Simulation summary

Crystal, Symmetry, System, Method, Remark, Result
MnAl, Pm-3m, -, PBE, not the ground state, V/N 13.2 A^3/atom
In2Al2P3As, Pm, using the In2Al2P3Sb cell parameters, HSE06, -, calculated E_gap 1.53 eV